compound & system & theory & result \\
\hline
H substituting for one Al atom at a depth of 2.2 Å in Al/Rh-terminated RhAl(110) & H sits at the side of the vacancy, whose formation is included & rev-vdW-DF2 & H height above the topmost atoms of the clean surface -1.18 Å; off-site relaxation distance of hydrogen 1.00 Å; r(H–nearest Rh) 1.73 Å; partial charge on H from Bader analysis -0.09 e; maximum host-atom displacement 0.09 Å \\
H absorbed interstitially just beneath the RuAl(110) surface with Al/Ru termination & 1.3 H atoms/nm², most stable site 2.15 to 4.3 Å deep & rev-vdW-DF2 & H height above the topmost atoms of the clean surface -3.59 Å; r(H–nearest Ru) 1.68 Å; r(H–nearest Al) 1.84 Å; partial charge on H from Bader analysis -0.50 e \\
the transition state for diffusion of H into the Mo/Si-terminated tetragonal MoSi2(110) surface & the most weakly bound atom of an adsorbed layer of 9.3 H atoms/nm² (5 per cell), with the others left on the surface, between its most stable site on the surface and that up to 2.15 Å deep & rev-vdW-DF2 & H height above the topmost atoms of the clean surface -0.19 Å; r(H–nearest Si) 1.70 Å; r(H–nearest Mo) 1.73 Å; distance from H to its nearest H neighbor in the adlayer 2.46 Å; partial charge on H from Bader analysis -0.56 e \\
atomic H on the Al-terminated NiAl(100) surface & the most weakly bound atom of an adsorbed layer of 10.6 H atoms/nm² (7 per cell), with the others left on the surface, most stable site & rev-vdW-DF2 & H height above the topmost atoms of the clean surface 1.64 Å; r(H–nearest Al) 1.60 Å; distance from H to its nearest H neighbor in the adlayer 2.81 Å; partial charge on H from Bader analysis -0.63 e \\
TiAl(110) (γ phase, Al termination) with H on one top-plane Al site & indices of the four-atom cell, H sits at the side of the vacancy, whose formation is included & rev-vdW-DF2 & H height above the topmost atoms of the clean surface -0.04 Å; off-site relaxation distance of hydrogen 2.30 Å; r(H–nearest Al) 1.84 Å; r(H–nearest Ti) 1.93 Å; partial charge on H from Bader analysis -0.77 e; maximum host-atom displacement 0.09 Å \\